Formula, Symmetry, Case, Theory, Remark, Result
beta-trisilicon tetranitride, -, "Fe(i) defect, charge +1, spin 3/2, about S6 symmetry, nucleus: Si with 4 N at 1.72 to 1.76 Å, 3.47 Å from the atom with the most spin, mean of 6 alike", PBEsol on HSE06 geometries, -, net spin on the atom (in its Voronoi cell) 0.001 electrons
"cleavage of hydrogen from surface-bound HCO, with CO and H both staying adsorbed, on Al3Ti(110) terminated by aluminum", -, -, RPBE//rev-vdW-DF2, -, activation barrier from the adsorbed reactant 0.42 eV
an isolated pair of neutral He and B atoms, -, "lowest electronic state found, head-on collision, by centre-of-mass energy", scalar-relativistic Hartree-Fock, not checked against measurements, distance of closest approach (at 1 eV) 1.603 Å; distance of closest approach (at 3 eV) 1.102 Å; distance of closest approach (at 10 eV) 0.753 Å; distance of closest approach (at 30 eV) 0.558 Å; distance of closest approach (at 100 eV) 0.3647 Å; distance of closest approach (at 300 eV) 0.2078 Å
α-cristobalite SiO2(101) surface with 4.9 single silanol groups per nm², -, "adsorbed product of the step O-Si(nPr)Cl2* + H2O → O-Si(nPr)Cl(OH)* + HCl (earlier: Si(nPr)Cl3 binds at O-H and loses Cl as HCl), coverage 0.61 per nm²", r²SCAN on r²SCAN+rVV10 geometries, the product may have lower forms, shift of the vacuum level by the adsorbate (relative to the adsorbate-free surface) -0.07 eV
amorphous Al2O3 with 7.2 OH per nm², -, "reaction O-[C3H9Si]* + MoO2Cl2 → O-MoOCl2(O[C3H9Si])* at a full inhibitor layer of hexamethyldisilazane (bound by SiMe3(NHSiMe3) + H* → SiC3H9* + SiC3H11N; 2.7 per nm²), 1.11 nm² cell, gas at 10 Pa", transition-state theory on ωB97M-V//r²SCAN+rVV10, not checked against measurements; one patch of a glass that a learned potential made; the slab has a lower form; with estimated vibrations, log10 of the rate constant of the reaction from the adsorbed state in s⁻¹ (400 °C) 1.7
IGZO, No. 160, "B(Ga) defect, ordered model, neutral, 1e20 defects/cm³, averaged over directions", PBEsol (partly with r²SCAN force constants) + T-matrix and Boltzmann transport, "the same calculation in r2SCAN missed its lab check; the real, disordered material conducts heat much less well", lattice thermal conductivity at 300 K (with only the defect's mass change) 22.5 W/(m K); lattice thermal conductivity at 300 K (with only the defect's force-constant change) 19.4 W/(m K)
monoclinic HfO2, P21/c, "Si on Hf's site, net spin 1 μB at charge -1 and 0 μB at charge -2", HSE06, such energies were too low in their lab check, vertical photoionization energy (electron release from charge -2) 1.97 eV
oxygen vacancy (V_O) close to the interface between amorphous SiO2 and amorphous InGaZnO4, -, "4.3 Å into the amorphous SiO2 from interface 2, at a site bonded to 2 Si", HSE06, one site in one model, "net spin moment (charge state 0) 0.00 μB; shortest distance across the vacancy, Si-Si (charge state 0) 2.40 Å"